Calculated properties

formula, space group, theory, absorption of a small sphere in water (400 to 700 nm) [μm²/μm³], absorption of a small sphere in water (700 to 1350 nm) [μm²/μm³]
Zr2MnZn, "P4/mmm, no. 123", DFT-r2SCAN, 16, 5.5
Rh4GeAs3, "Pm, no. 6", DFT-r2SCAN, 11, 3.9
ZrAu6Al2, "P-3m1, no. 164", DFT-r2SCAN, 18, 5.3
Ca3Sn2N2, "P21/m, no. 11", DFT-r2SCAN, 15, 8.0
Ba2GeSe, Cmcm, r2SCAN+rVV10, 11, 4.6
FeNi2PtN, "P4/mmm, no. 123", DFT-r2SCAN, 16, 4.9
V2FeAl, I4/mmm, DFT-r2SCAN, 11, 4.0
RhSn4, Ccce, DFT-r2SCAN, 9.9, 4.0
Mg2Pd3Ag3, "Pmmm, no. 47", DFT-r2SCAN, 23, 4.4
YMg2Pd4Sn, "R-3m, no. 166", DFT-r2SCAN, 22, 5.5
Sr2BiO4, "Pbam, no. 55", DFT-r2SCAN, 5.4, 1.5
Hf4GaBi, "I422, no. 97", DFT-r2SCAN, 13, 5.4
Sr2AlSn, "P21/m, no. 11", DFT-r2SCAN, 16, 5.2
Ca2Pt2In3Ge, "Cm, no. 8", DFT-r2SCAN, 18, 6.2
Sc6Ge2SbS3, "C2/m, no. 12", DFT-r2SCAN, 17, 6.5
Sn2Se3, R-3c, r2SCAN+rVV10, 12, 8.5
Sr2PdPtN2, "Pmmm, no. 47", DFT-r2SCAN, 24, 11
Mg4Pt7Ga6, "Im-3m, no. 229", DFT-r2SCAN, 19, 5.8
PdAu5Bi4, I4, DFT-r2SCAN, 14, 2.8
Ca3Pd9B2As, "P-3m1, no. 164", DFT-r2SCAN, 23, 6.4
YCu9In2, "R-3m, no. 166", DFT-r2SCAN, 18, 3.4
La2RuC4, "Ibam, no. 72", DFT-r2SCAN, 14, 5.7
Sc5Pd2, Cccm, DFT-r2SCAN, 21, 4.8
YRuAl, "Pbcm, no. 57", DFT-r2SCAN, 16, 4.7